Relaxed structures from a DFT study of vanadium (V, which isn't a vacancy) on Si's site next to a vacancy of C in SiC (P63mc)

They can include metastable forms and reference structures, such as a clean host or a free molecule. Learned potentials proposed many of the starting structures, and made any amorphous part.

A periodic cell (C79Si79V, charge +1, net moment 2 μB), relaxed in HSE06:
159
Lattice="-6.1558 10.6622 0 7.6948 -2.6655 -10.0772 -12.3116 -5.3311 0" pbc="T T T"
Si -0.025 -5.333 -10.072
Si -1.543 -2.669 -10.075
Si 1.541 -2.656 -10.075
Si 4.617 -2.652 -10.075
Si -3.091 -0.022 -10.072
Si 0.011 -0.004 -10.074
Si -1.457 2.63 -10.056
Si 1.552 2.66 -10.076
Si 0.016 5.34 -10.071
Si -3.067 5.416 -10.057
C -6.155 -5.332 -8.188
C -3.078 -5.331 -8.188
C -7.694 -2.666 -8.188
C -4.617 -2.667 -8.188
C -1.537 -2.665 -8.188
C 1.539 -2.668 -8.192
C 4.618 -2.666 -8.189
C -9.232 0 -8.193
C -6.153 -0.001 -8.191
C -3.075 -0.003 -8.187
C -0.001 0 -8.192
C 3.079 -0.002 -8.188
C -10.771 2.666 -8.188
C -7.693 2.667 -8.191
C -4.602 2.673 -8.184
C -1.548 2.675 -8.199
C 1.539 2.667 -8.193
C -6.157 5.334 -8.187
C -3.074 5.318 -8.2
C 0.004 5.332 -8.19
Si -4.616 -6.219 -7.559
Si -6.155 -3.555 -7.56
Si -3.077 -3.554 -7.562
Si -0.002 -3.556 -7.557
Si -7.691 -0.886 -7.562
Si -4.619 -0.889 -7.561
Si -1.541 -0.891 -7.557
Si 1.541 -0.888 -7.558
Si 4.621 -0.884 -7.555
Si -9.228 1.777 -7.562
Si -6.141 1.784 -7.581
Si -3.094 1.776 -7.562
Si 0.012 1.772 -7.559
Si 3.082 1.777 -7.558
Si -7.695 4.44 -7.561
Si -4.625 4.427 -7.562
Si -1.528 4.448 -7.554
Si 1.546 4.445 -7.557
Si -3.077 7.119 -7.56
Si 0.006 7.111 -7.557
C -7.69 -6.218 -5.653
C -9.234 -3.554 -5.666
C -6.154 -3.555 -5.656
C -3.075 -3.553 -5.662
C -10.772 -0.888 -5.666
C -7.693 -0.887 -5.669
C -4.615 -0.889 -5.66
C -1.537 -0.889 -5.664
C 1.54 -0.889 -5.667
C -12.31 1.776 -5.665
C -9.231 1.776 -5.668
C -6.154 1.777 -5.672
C -3.072 1.775 -5.665
C -0.001 1.779 -5.669
C -10.772 4.444 -5.656
C -7.693 4.443 -5.66
C -4.615 4.447 -5.665
C -1.538 4.442 -5.668
C -6.154 7.109 -5.664
C -3.077 7.105 -5.671
Si -4.614 -2.665 -5.055
Si -9.231 5.332 -5.055
Si -6.15 -5.329 -5.038
Si -7.698 -2.66 -5.047
Si -1.533 -2.663 -5.045
Si -9.232 0 -5.044
Si -6.157 0.004 -5.047
Si -3.074 0.002 -5.043
Si 0.001 0 -5.042
Si 3.075 0.002 -5.041
Si -10.768 2.659 -5.046
Si -7.691 2.661 -5.047
Si -4.616 2.665 -5.049
Si -1.539 2.665 -5.04
Si 1.54 2.667 -5.041
Si -6.152 5.332 -5.043
Si -3.078 5.329 -5.041
Si 0.002 5.331 -5.04
Si -4.616 7.997 -5.042
Si -1.537 7.992 -5.042
C -9.238 -5.333 -3.158
C -10.773 -2.666 -3.152
C -7.696 -2.658 -3.161
C -12.311 -0.001 -3.152
C -9.233 0 -3.155
C -6.155 0 -3.153
C -3.076 0.001 -3.152
C 0.001 0.002 -3.154
C -13.854 2.661 -3.159
C -10.766 2.66 -3.161
C -7.693 2.666 -3.153
C -4.616 2.665 -3.155
C -1.538 2.666 -3.152
C -6.153 5.331 -3.152
C -3.077 5.329 -3.153
C -7.69 7.999 -3.153
C -4.614 7.996 -3.154
C -4.611 -2.659 -3.137
C -12.311 5.33 -3.093
C -9.225 5.332 -3.137
Si -10.755 6.229 -2.601
Si -10.774 -4.442 -2.519
Si -7.728 -4.422 -2.514
Si -12.311 -1.777 -2.52
Si -9.237 -1.774 -2.521
Si -6.167 -1.773 -2.531
Si -3.063 -1.767 -2.53
Si -13.851 0.885 -2.518
Si -10.771 0.883 -2.521
Si -7.697 0.887 -2.526
Si -4.617 0.89 -2.525
Si -1.536 0.891 -2.523
Si -12.31 3.514 -2.514
Si -9.235 3.542 -2.531
Si -15.387 3.554 -2.52
Si -6.153 3.552 -2.525
Si -3.078 3.553 -2.522
Si -7.678 6.227 -2.531
Si -4.612 6.22 -2.523
Si -6.148 8.889 -2.523
C -12.303 3.476 -0.658
C -13.913 6.265 -0.657
C -10.78 -4.445 -0.625
C -12.314 -1.78 -0.625
C -9.24 -1.767 -0.626
C -6.16 -1.794 -0.634
C -13.857 0.882 -0.625
C -10.767 0.877 -0.625
C -7.698 0.886 -0.629
C -4.618 0.885 -0.627
C -1.542 0.884 -0.627
C -15.389 3.553 -0.628
C -9.25 3.558 -0.634
C -6.157 3.554 -0.627
C -3.081 3.55 -0.626
C -7.7 6.231 -0.635
C -4.62 6.22 -0.628
C -9.226 8.874 -0.634
C -6.154 8.886 -0.628
V -12.16 5.418 -0.16
Si -12.311 -5.329 0
Si -10.775 -2.668 -0.003
Si -12.315 -0.003 -0.003
Si -16.923 2.667 -0.003
Si -13.849 2.665 -0.001
Si -4.614 2.665 -0.001
Si -1.54 2.665 -0.002
Si -15.388 5.331 -0.001
Si -3.078 5.327 -0.001

A periodic cell (C79Si79V, charge +1, net moment 2 μB), relaxed in HSE06:
159
Lattice="-6.1558 10.6622 0 7.6948 -2.6655 -10.0772 -12.3116 -5.3311 0" pbc="T T T"
Si -3.079 -5.322 -10.061
Si -4.609 -2.671 -10.061
Si -1.547 -2.671 -10.061
C -3.079 -5.37 -8.176
C -6.161 -5.334 -8.188
C -7.707 -2.667 -8.188
C 1.55 -2.668 -8.19
C 4.618 -2.668 -8.189
C -4.65 -2.648 -8.175
C -1.505 -2.646 -8.176
C -9.235 0 -8.19
C -6.159 0.007 -8.188
C -3.077 0.005 -8.19
C 0.004 0.01 -8.19
C 3.076 -0.001 -8.189
C -10.779 2.655 -8.189
C -7.69 2.659 -8.188
C -4.615 2.666 -8.19
C -1.539 2.667 -8.19
C 1.537 2.668 -8.189
C -6.151 5.329 -8.19
C -3.076 5.33 -8.19
C -0.001 5.328 -8.19
Si -4.62 -6.229 -7.573
Si -6.165 -3.553 -7.572
Si 0.009 -3.553 -7.573
Si -7.696 -0.889 -7.563
Si -4.622 -0.883 -7.573
Si -1.533 -0.882 -7.573
Si 1.539 -0.889 -7.564
Si 4.614 -0.891 -7.562
Si -9.234 1.776 -7.563
Si -6.154 1.778 -7.564
Si -3.077 1.78 -7.562
Si 0 1.782 -7.561
Si 3.072 1.776 -7.561
Si -7.692 4.435 -7.573
Si -4.614 4.442 -7.562
Si -1.538 4.442 -7.559
Si 1.539 4.443 -7.559
Si -3.073 7.106 -7.562
Si -0.002 7.103 -7.561
V -3.078 -3.555 -7.305
C -7.698 -6.222 -5.664
C -9.233 -3.557 -5.664
C -6.15 -3.566 -5.668
C -10.773 -0.889 -5.664
C -7.693 -0.889 -5.664
C -4.604 -0.887 -5.669
C -1.553 -0.889 -5.669
C 1.535 -0.891 -5.665
C -12.313 1.779 -5.664
C -9.234 1.778 -5.664
C -6.152 1.779 -5.665
C -3.076 1.779 -5.664
C -0.002 1.775 -5.664
C -4.615 4.442 -5.665
C -1.538 4.444 -5.664
C -10.78 4.453 -5.668
C -7.687 4.453 -5.669
C -6.164 7.096 -5.669
C -3.081 7.105 -5.665
Si -6.169 -5.339 -5.032
Si -10.773 -2.665 -5.036
Si -7.706 -2.66 -5.034
Si -4.686 -2.626 -5.014
Si -1.471 -2.626 -5.015
Si -12.311 -0.001 -5.036
Si -9.237 -0.002 -5.037
Si -6.167 0.005 -5.034
Si -3.077 0.015 -5.032
Si 0.01 0.006 -5.034
Si 3.076 -0.001 -5.038
Si -10.774 2.652 -5.034
Si -7.696 2.653 -5.034
Si -4.613 2.667 -5.038
Si -1.537 2.669 -5.037
Si -9.234 5.25 -5.015
Si -6.143 5.323 -5.032
Si -3.075 5.329 -5.037
Si -4.607 8.002 -5.035
Si -1.541 7.995 -5.037
C -9.236 -5.332 -3.15
C -4.605 -2.673 -3.159
C -6.155 0 -3.151
C -0.002 -0.001 -3.151
C -7.694 2.666 -3.151
C -4.616 2.666 -3.151
C -9.234 5.345 -3.159
C -6.154 5.33 -3.15
C -7.708 7.989 -3.159
C -4.619 7.995 -3.152
C -10.773 -2.666 -3.148
C -7.694 -2.667 -3.15
C -12.311 0 -3.148
C -9.234 -0.001 -3.149
C -3.078 0.002 -3.15
C -13.852 2.664 -3.15
C -10.773 2.666 -3.15
C -1.538 2.666 -3.149
C -12.314 5.329 -3.15
C -3.077 5.331 -3.15
Si -10.772 -4.44 -2.514
Si -7.7 -4.445 -2.516
Si -12.311 -1.776 -2.513
Si -9.238 -1.776 -2.512
Si -6.166 -1.772 -2.518
Si -3.078 -1.767 -2.514
Si -13.849 0.886 -2.514
Si -10.774 0.884 -2.512
Si -7.699 0.886 -2.513
Si -4.617 0.892 -2.516
Si -1.538 0.893 -2.516
Si -9.234 3.543 -2.518
Si -15.388 3.554 -2.517
Si -12.316 3.55 -2.516
Si -6.152 3.552 -2.516
Si -3.076 3.555 -2.517
Si -10.782 6.214 -2.514
Si -7.686 6.214 -2.514
Si -4.612 6.218 -2.516
Si -6.147 8.89 -2.518
C -10.774 -4.44 -0.621
C -12.311 -1.777 -0.619
C -9.234 -1.777 -0.619
C -6.153 -1.779 -0.628
C -13.848 0.886 -0.621
C -10.772 0.888 -0.619
C -7.697 0.887 -0.622
C -4.617 0.889 -0.625
C -1.539 0.888 -0.624
C -15.391 3.553 -0.625
C -12.313 3.554 -0.624
C -9.234 3.557 -0.628
C -6.155 3.554 -0.625
C -3.078 3.554 -0.624
C -13.851 6.218 -0.625
C -10.772 6.219 -0.628
C -7.696 6.219 -0.628
C -4.617 6.219 -0.625
C -9.234 8.884 -0.628
C -6.159 8.883 -0.629
Si -7.696 -2.667 -0.003
Si -6.155 0.001 -0.002
Si -3.078 0.001 0
Si 0 0.001 -0.002
Si -13.852 2.663 -0.002
Si -10.774 2.665 -0.003
Si -7.693 2.665 -0.002
Si -4.616 2.666 -0.001
Si -1.539 2.666 -0.001
Si -15.392 5.33 -0.001
Si -12.314 5.33 -0.001
Si -9.234 5.332 0
Si -6.154 5.33 0
Si -3.077 5.331 -0.001
Si -10.772 7.996 0
Si -7.695 7.996 0
Si -4.617 7.995 -0.002

A periodic cell (C79Si79V, net moment 1 μB), relaxed in HSE06:
159
Lattice="-6.1558 10.6622 0 7.6948 -2.6655 -10.0772 -12.3116 -5.3311 0" pbc="T T T"
Si -6.153 -5.324 -10.073
Si -3.076 -5.333 -10.073
Si -4.621 -2.676 -10.073
Si -1.538 -2.676 -10.076
Si 4.627 -2.638 -10.076
Si -6.166 -0.024 -10.072
Si -3.081 -0.037 -10.073
Si 0.003 -0.01 -10.074
Si -7.678 2.661 -10.075
Si 4.607 2.66 -10.074
C -6.155 -5.328 -8.182
C -3.078 -5.332 -8.184
C -7.697 -2.667 -8.184
C -4.619 -2.671 -8.182
C -1.54 -2.671 -8.185
C 1.539 -2.662 -8.191
C 4.619 -2.657 -8.189
C -9.233 0.001 -8.19
C -6.155 -0.006 -8.186
C -3.079 -0.011 -8.185
C -0.001 -0.002 -8.188
C 3.078 0.003 -8.187
C -10.769 2.669 -8.187
C -7.688 2.667 -8.19
C -4.596 2.663 -8.217
C -1.56 2.667 -8.212
C 1.532 2.668 -8.192
C -6.154 5.33 -8.191
C -3.076 5.32 -8.243
C -0.001 5.334 -8.194
Si 0.002 -3.555 -7.558
Si -7.697 -0.89 -7.553
Si -1.539 -0.895 -7.554
Si 1.542 -0.887 -7.554
Si -9.231 1.778 -7.557
Si -6.152 1.774 -7.57
Si -3.079 1.765 -7.558
Si -0.004 1.776 -7.568
Si 3.075 1.778 -7.555
Si -7.696 4.446 -7.551
Si -4.61 4.443 -7.581
Si -1.544 4.448 -7.579
Si 1.537 4.446 -7.56
Si -3.076 7.104 -7.581
Si 0.001 7.112 -7.559
Si -4.617 -6.217 -7.545
Si -6.156 -3.556 -7.542
Si -3.081 -3.557 -7.543
Si -4.618 -0.899 -7.546
Si 4.62 -0.882 -7.547
C -7.688 -6.215 -5.651
C -9.236 -3.552 -5.662
C -10.774 -0.887 -5.666
C -7.695 -0.888 -5.661
C -4.617 -0.895 -5.652
C -1.539 -0.888 -5.662
C 1.54 -0.887 -5.662
C -12.311 1.778 -5.666
C -9.232 1.777 -5.664
C -6.151 1.781 -5.674
C -3.078 1.777 -5.669
C -0.005 1.78 -5.672
C -7.702 4.448 -5.655
C -4.615 4.443 -5.681
C -1.542 4.443 -5.68
C -6.156 7.109 -5.664
C -3.078 7.104 -5.679
C -6.154 -3.555 -5.645
C -3.081 -3.555 -5.647
C -10.773 4.444 -5.65
Si -9.231 -5.33 -5.035
Si -6.142 -5.326 -4.996
Si -7.694 -2.665 -5.034
Si -4.617 -2.677 -4.994
Si -1.539 -2.666 -5.036
Si -9.233 0.001 -5.039
Si -6.154 0.003 -5.041
Si -3.078 0.001 -5.038
Si -0.001 0.002 -5.041
Si -10.772 2.665 -5.037
Si -7.694 2.669 -5.042
Si -4.616 2.669 -5.046
Si -1.542 2.669 -5.045
Si 1.537 2.667 -5.042
Si -9.248 5.338 -4.999
Si -6.156 5.331 -5.044
Si -3.079 5.331 -5.049
Si -0.003 5.332 -5.045
Si -4.615 7.996 -5.045
Si -1.54 7.996 -5.043
C -10.775 -2.664 -3.152
C -12.314 -0.002 -3.154
C -9.235 -0.002 -3.15
C -6.163 0.017 -3.155
C -3.069 0.022 -3.153
C 0 0.006 -3.151
C -13.856 2.652 -3.154
C -7.694 2.662 -3.153
C -4.619 2.671 -3.156
C -1.538 2.674 -3.156
C -6.148 5.336 -3.152
C -3.08 5.329 -3.157
C -4.614 7.998 -3.154
C -9.241 -5.328 -3.146
C -7.697 -2.663 -3.149
C -4.615 -2.62 -3.106
C -10.773 2.657 -3.15
C -12.331 5.314 -3.108
C -9.218 5.321 -3.112
C -7.691 8.004 -3.15
Si -10.773 -4.44 -2.52
Si -7.693 -4.446 -2.524
Si -12.312 -1.775 -2.521
Si -9.234 -1.779 -2.521
Si -6.16 -1.757 -2.523
Si -3.071 -1.752 -2.521
Si -13.854 0.881 -2.523
Si -10.775 0.883 -2.522
Si -7.698 0.892 -2.522
Si -4.618 0.895 -2.524
Si -1.535 0.901 -2.521
Si -12.317 3.542 -2.522
Si -15.386 3.553 -2.523
Si -9.234 3.55 -2.524
Si -6.159 3.557 -2.525
Si -3.08 3.556 -2.523
Si -7.697 6.221 -2.528
Si -4.615 6.221 -2.524
Si -6.153 8.889 -2.524
V -10.775 6.242 -2.149
C -10.757 -4.443 -0.624
C -12.309 -1.78 -0.624
C -9.231 -1.786 -0.624
C -6.176 -1.746 -0.632
C -13.86 0.873 -0.625
C -10.775 0.867 -0.625
C -7.7 0.889 -0.626
C -4.617 0.898 -0.627
C -1.526 0.905 -0.625
C -12.316 3.499 -0.626
C -9.242 3.519 -0.625
C -15.383 3.551 -0.624
C -6.164 3.558 -0.626
C -3.081 3.554 -0.625
C -13.809 6.222 -0.627
C -7.736 6.23 -0.628
C -4.63 6.221 -0.626
C -9.202 8.933 -0.631
C -6.151 8.887 -0.627
Si -10.759 8.031 -0.09
Si -12.304 -5.327 0
Si -7.687 -2.661 0
Si -6.158 0.015 0
Si -4.619 2.671 0
Si -12.287 5.263 -0.026
Si -9.255 5.28 -0.014
Si -6.172 5.331 0
Si -7.696 8.013 -0.002
Si -4.617 7.999 -0.001

A periodic cell (C79Si79V, charge -1, net moment 2 μB), relaxed in HSE06:
159
Lattice="-6.1558 10.6622 0 7.6948 -2.6655 -10.0772 -12.3116 -5.3311 0" pbc="T T T"
Si -7.701 2.667 -10.076
Si -4.59 2.74 -10.049
Si -1.564 2.737 -10.047
C -6.159 -5.335 -8.19
C -3.083 -5.331 -8.188
C -7.693 -2.668 -8.191
C -4.617 -2.663 -8.191
C -1.539 -2.666 -8.19
C 1.541 -2.681 -8.2
C 4.615 -2.682 -8.198
C -9.231 -0.002 -8.188
C -6.157 0.002 -8.191
C -3.076 0.004 -8.188
C 0.004 -0.005 -8.189
C 3.079 -0.009 -8.193
C -1.524 2.65 -8.157
C -10.775 2.663 -8.189
C -7.7 2.665 -8.186
C -4.63 2.652 -8.159
C 1.544 2.66 -8.187
C -6.16 5.324 -8.191
C -3.077 5.276 -8.202
C 0.004 5.323 -8.19
Si -4.619 -6.222 -7.558
Si -6.155 -3.557 -7.56
Si -3.078 -3.553 -7.56
Si 0.004 -3.563 -7.567
Si -7.694 -0.89 -7.561
Si -4.616 -0.883 -7.562
Si -1.537 -0.889 -7.561
Si 1.542 -0.906 -7.568
Si 4.615 -0.905 -7.565
Si -9.237 1.776 -7.557
Si -6.162 1.776 -7.55
Si 0.007 1.768 -7.55
Si 3.08 1.769 -7.562
Si -7.695 4.444 -7.558
Si -4.601 4.439 -7.566
Si -1.554 4.437 -7.566
Si 1.538 4.44 -7.559
Si -3.077 7.052 -7.602
Si -0.003 7.098 -7.564
Si -3.077 1.781 -7.549
C -7.692 -6.221 -5.666
C -9.234 -3.558 -5.669
C -6.154 -3.551 -5.666
C -3.08 -3.549 -5.665
C -10.77 -0.891 -5.662
C -7.696 -0.888 -5.666
C -4.618 -0.878 -5.672
C -1.538 -0.888 -5.666
C 1.541 -0.895 -5.669
C -12.31 1.776 -5.665
C -9.237 1.778 -5.661
C -6.166 1.78 -5.657
C -3.078 1.781 -5.658
C 0.008 1.771 -5.655
C -10.774 4.445 -5.662
C -7.701 4.447 -5.66
C -4.624 4.44 -5.657
C -1.53 4.439 -5.657
C -6.154 7.105 -5.671
C -3.075 7.1 -5.681
Si -4.61 7.988 -5.051
Si -6.153 -5.326 -5.036
Si -7.698 -2.667 -5.045
Si -4.617 -2.654 -5.045
Si -1.533 -2.667 -5.046
Si -9.234 0.001 -5.039
Si -6.159 0.005 -5.041
Si -3.077 0.005 -5.043
Si 0.004 -0.005 -5.039
Si 3.079 -0.004 -5.043
Si -10.775 2.668 -5.039
Si -7.701 2.671 -5.034
Si -4.621 2.669 -5.039
Si -1.534 2.667 -5.039
Si 1.542 2.663 -5.038
Si -9.24 5.339 -5.033
Si -6.155 5.33 -5.039
Si -3.076 5.327 -5.049
Si 0.001 5.329 -5.04
Si -1.541 7.992 -5.048
C -9.234 -5.329 -3.153
C -7.705 -2.666 -3.165
C -4.619 -2.621 -3.164
C -6.162 0.014 -3.159
C -3.075 0.01 -3.161
C 0.001 -0.002 -3.15
C -13.845 2.672 -3.152
C -3.074 5.333 -3.152
C -7.685 7.994 -3.165
C -4.611 7.996 -3.156
C -10.774 -2.663 -3.15
C -12.308 0.006 -3.148
C -9.235 0.005 -3.15
C -10.773 2.675 -3.149
C -7.703 2.678 -3.144
C -4.618 2.667 -3.148
C -1.536 2.667 -3.148
C -12.309 5.344 -3.146
C -9.24 5.346 -3.144
C -6.156 5.335 -3.149
Si -10.774 -4.442 -2.519
Si -7.695 -4.436 -2.515
Si -12.313 -1.773 -2.519
Si -9.236 -1.774 -2.517
Si -6.18 -1.763 -2.523
Si -3.055 -1.766 -2.524
Si -13.848 0.895 -2.521
Si -10.772 0.898 -2.518
Si -7.697 0.899 -2.516
Si -4.617 0.886 -2.522
Si -1.539 0.889 -2.518
Si -15.387 3.557 -2.522
Si -12.307 3.573 -2.517
Si -9.24 3.576 -2.513
Si -6.156 3.559 -2.518
Si -3.077 3.556 -2.521
Si -7.696 6.225 -2.514
Si -4.614 6.22 -2.521
Si -10.775 6.269 -2.487
Si -6.151 8.882 -2.52
C -6.229 -1.77 -0.672
C -9.164 8.884 -0.672
C -10.78 -4.439 -0.624
C -12.32 -1.77 -0.624
C -9.258 -1.77 -0.623
C -13.842 0.906 -0.625
C -10.773 0.907 -0.623
C -7.699 0.905 -0.623
C -4.617 0.878 -0.63
C -1.544 0.888 -0.624
C -15.383 3.558 -0.626
C -12.292 3.603 -0.623
C -9.25 3.602 -0.62
C -6.153 3.554 -0.624
C -3.079 3.556 -0.625
C -13.875 6.227 -0.625
C -7.67 6.222 -0.623
C -4.608 6.22 -0.625
C -6.132 8.884 -0.625
V -10.775 7.657 -0.262
Si -10.783 -2.661 -0.001
Si -7.705 -2.657 -0.008
Si -15.382 0.005 -0.003
Si -12.309 0.009 -0.003
Si -9.235 0.008 -0.004
Si -6.154 -0.03 -0.013
Si -3.085 -0.039 -0.012
Si -0.004 -0.002 -0.004
Si -16.917 2.666 -0.002
Si -13.837 2.693 -0.001
Si -10.771 2.69 0.001
Si -7.703 2.686 0
Si -4.617 2.654 -0.006
Si -1.543 2.662 -0.003
Si -6.148 5.327 0.001
Si -7.685 8 -0.008

A periodic cell (C79Si79V, charge -2, net moment 1 μB), relaxed in HSE06:
159
Lattice="-6.1558 10.6622 0 7.6948 -2.6655 -10.0772 -12.3116 -5.3311 0" pbc="T T T"
Si -6.151 -5.324 -10.071
Si -3.08 -5.329 -10.071
Si -7.687 -2.673 -10.074
Si -4.613 -2.665 -10.071
Si 7.69 -2.658 -10.075
Si -6.158 -0.014 -10.076
Si -7.709 2.669 -10.076
C -1.551 2.677 -8.252
C -3.075 5.314 -8.252
C -6.154 -5.328 -8.177
C -3.081 -5.329 -8.178
C -7.691 -2.67 -8.18
C -4.616 -2.668 -8.178
C -1.542 -2.667 -8.183
C 1.538 -2.664 -8.192
C 4.619 -2.659 -8.189
C -9.233 0 -8.188
C -6.158 -0.006 -8.185
C -3.08 -0.002 -8.192
C 0.002 -0.001 -8.192
C 3.08 0 -8.188
C -10.774 2.671 -8.181
C -7.701 2.666 -8.185
C -4.612 2.668 -8.235
C 1.546 2.665 -8.191
C -6.16 5.331 -8.192
C 0.005 5.335 -8.195
Si 0.001 -3.557 -7.56
Si -7.694 -0.889 -7.552
Si -1.541 -0.886 -7.56
Si 1.539 -0.889 -7.56
Si -9.234 1.777 -7.553
Si -6.145 1.783 -7.582
Si -3.076 1.789 -7.596
Si -0.016 1.788 -7.594
Si 3.078 1.775 -7.553
Si -4.606 4.437 -7.596
Si -1.548 4.438 -7.598
Si 1.537 4.443 -7.563
Si -3.078 7.088 -7.594
Si -0.002 7.108 -7.559
Si -4.617 -6.214 -7.532
Si -6.151 -3.555 -7.53
Si -3.081 -3.555 -7.532
Si -4.615 -0.891 -7.545
Si 4.618 -0.888 -7.545
Si -7.697 4.445 -7.546
C -7.694 -6.218 -5.655
C -9.234 -3.556 -5.66
C -10.772 -0.888 -5.666
C -7.695 -0.89 -5.659
C -1.54 -0.889 -5.666
C 1.537 -0.889 -5.665
C -12.312 1.778 -5.664
C -9.235 1.777 -5.66
C -6.152 1.779 -5.679
C -3.076 1.78 -5.685
C -0.005 1.781 -5.683
C -7.703 4.448 -5.65
C -4.614 4.441 -5.686
C -1.538 4.443 -5.686
C -6.157 7.108 -5.665
C -3.079 7.1 -5.684
C -6.152 -3.557 -5.634
C -3.082 -3.556 -5.636
C -4.616 -0.898 -5.65
C -10.774 4.448 -5.635
Si -4.614 2.667 -5.055
Si -1.542 2.669 -5.055
Si -3.078 5.326 -5.055
Si -6.151 -5.328 -4.97
Si -7.692 -2.668 -5.024
Si -4.615 -2.68 -4.954
Si -1.542 -2.667 -5.028
Si -9.233 0.001 -5.035
Si -6.152 0.002 -5.037
Si -3.079 0.004 -5.039
Si -0.005 0.003 -5.047
Si 3.076 -0.003 -5.033
Si -10.773 2.67 -5.027
Si -7.691 2.668 -5.037
Si 1.535 2.664 -5.045
Si -9.245 5.34 -4.955
Si -6.153 5.328 -5.039
Si -0.003 5.331 -5.047
Si -4.617 7.992 -5.047
Si -1.544 7.993 -5.042
C -10.777 -2.665 -3.152
C -12.31 -0.001 -3.154
C -6.164 0.012 -3.153
C -3.065 0.02 -3.153
C -0.006 0.005 -3.155
C -13.863 2.643 -3.154
C -7.687 2.653 -3.153
C -4.614 2.665 -3.16
C -1.534 2.674 -3.159
C -6.131 5.334 -3.153
C -3.072 5.323 -3.161
C -4.615 7.995 -3.155
C -9.259 -5.331 -3.148
C -7.701 -2.665 -3.145
C -4.612 -2.618 -3.085
C -9.235 -0.001 -3.148
C -10.774 2.661 -3.147
C -12.369 5.298 -3.108
C -9.189 5.312 -3.086
C -7.689 8.001 -3.149
Si -7.705 -4.453 -2.512
Si -10.784 -4.442 -2.518
Si -12.311 -1.773 -2.521
Si -9.232 -1.779 -2.518
Si -6.147 -1.771 -2.513
Si -3.083 -1.775 -2.51
Si -13.853 0.879 -2.521
Si -10.772 0.893 -2.518
Si -7.692 0.89 -2.518
Si -4.616 0.886 -2.526
Si -1.54 0.899 -2.522
Si -12.326 3.55 -2.514
Si -15.39 3.553 -2.521
Si -9.223 3.56 -2.514
Si -6.155 3.557 -2.526
Si -3.078 3.551 -2.526
Si -7.695 6.215 -2.511
Si -4.606 6.216 -2.524
Si -6.158 8.886 -2.523
V -10.815 6.194 -1.973
C -10.789 -4.438 -0.621
C -12.311 -1.772 -0.622
C -9.242 -1.774 -0.622
C -6.176 -1.755 -0.625
C -13.852 0.871 -0.623
C -10.772 0.883 -0.622
C -7.694 0.889 -0.623
C -4.617 0.89 -0.627
C -1.533 0.91 -0.624
C -12.334 3.504 -0.624
C -9.223 3.527 -0.626
C -3.077 3.55 -0.625
C -15.389 3.553 -0.623
C -6.151 3.554 -0.627
C -13.905 6.225 -0.622
C -7.629 6.232 -0.625
C -4.592 6.218 -0.625
C -9.192 8.936 -0.625
C -6.142 8.896 -0.626
Si -12.29 5.344 -0.1
Si -9.272 5.389 -0.14
Si -10.744 7.933 -0.14
Si -7.696 -2.666 -0.009
Si -9.233 0.001 0
Si -6.159 -0.004 -0.006
Si -3.069 0.013 -0.003
Si -16.923 2.666 -0.004
Si -10.772 2.667 -0.009
Si -7.699 2.666 -0.006
Si -4.619 2.662 -0.004
Si -6.137 5.335 -0.006
Si -7.685 8.003 -0.014
